crystal, case, functional, remark, Hirshfeld charge of the nickel atom [e], Hirshfeld charge of the fluorine atom [e], "net Hirshfeld charge of the N,N'-di(isopropyl)acetamidinato ligand [e]", spin population (Hirshfeld) of the nickel atom, spin population (Hirshfeld) of the fluorine atom, "Hirshfeld spin population on the N,N'-diisopropylacetamidinato ligand"
gaseous NiF(iPr-amd)⁺, "quartet, cation of: (N,N'-diisopropylacetamidinato)fluoronickel", ωB97X-D3(BJ), a ground state's spin is unsure, 0.51, -0.29, 0.78, 1.71, 0.17, 1.12